Simulation summary

| formula | symmetry | system | method | remark | result | expt. |
|---|---|---|---|---|---|---|
| B1 InN | - | neutral N vacancy, 32-atom host supercell, N-rich regime | GGA-PBE | - | formation energy E_f 1.0 eV | - |
| β-Ge3N4 | - | - | HSE06@PBE | - | computed minimum direct energy gap 3.602 eV | - |
| LiNO3 | R-3c | - | GGA-PBEsol | - | mass density 2.424 g cm⁻³; ⟨dNN⟩ 1.435 angstrom; a 4.688 angstrom; cell parameter along the c axis 14.89 angstrom; mean nearest-neighbour (NN) distance of lithium for a coordination number of 6 2.132 angstrom | density = 2.38 g/cm³ (298 K), a = 4.68, c = 15.23 Å (G0_1 type) |
| SnSSe | - | neutral Sn vacancy (next to 2 S and 4 Se) in a sheet, pure-element reservoirs, 27-atom supercell | PET-OMat-S (machine-learned potential) | - | formation energy E_f 3.5 eV | - |
| AlInCu2O4 | C2/m | (010) slab, film 7.5 angstroms in thickness | LDA | - | ⟨dNN⟩ 1.845 angstrom; separation of the film's two opposite outermost atomic planes 6.270 angstrom; minimum atomic pair distance r_min 1.748 angstrom | - |
| CuZrSiAs | P4/nmm | neutral Zr vacancy, cell size N_atoms = 32 | GGA-PBEsol | - | average outward displacement of the defect's nearest neighbors -0.073 angstrom; greatest distance moved by any host atom 0.093 angstrom | - |
| SrCu2Sb2 | P4/nmm | - | PET-OMAD-S (machine-learned potential) | - | volume 22 Å³/atom | - |
| BaHCl | P4/nmm | (100) surface, 4.4 Å film | HSE | - | computed minimum direct energy gap 5.229 eV | - |
| ordered GaTe0.5Se0.5 | - | neutral Ga vacancy (site 2 of 6) in a sheet, cell size N_atoms = 36 | GGA-PBE | - | work function Φ 5.3 eV | - |
| CoThSi3 | I4mm | neutral Th on the Co site, pure-element reservoirs, 25-atom supercell | r²SCAN+rVV10 | - | formation energy E_f 7.5 eV | - |
| AlN | - | (10-10) slab, film 8.1 angstroms in thickness | GGA-PBE | - | ⟨dNN⟩ 1.830 angstrom; separation of the film's two opposite outermost atomic planes 6.225 angstrom; minimum atomic pair distance r_min 1.774 angstrom | - |
| Ga2InN3 | P6_3mc | Pb incorporated on the In sublattice, 1 in every 6 substituted | MACE-MPA-0 (machine-learned potential) | - | substitution energy 1.9 eV | - |
| ZrHfCN | P4/mmm | neutral N vacancy, pure-element reservoirs, 32-atom supercell | GGA-PBEsol | - | formation energy E_f 3.8 eV | - |
| rhombohedral CrCl3 | R-3 | two-dimensional (2D) nanosheet, 2 ML | r²SCAN+rVV10 | doubtful | me* 5.12 m₀ | - |
| ordered Sn0.5Ge0.5O2 | P2_1/c | - | HSE06@PBE | - | computed bandgap energy 2.4 eV | - |
| RuCuAl2 | P4/mmm | - | GGA-PBE | - | softest optical mode frequency at q = 0 (negative if unstable) 135.6 cm⁻¹ | - |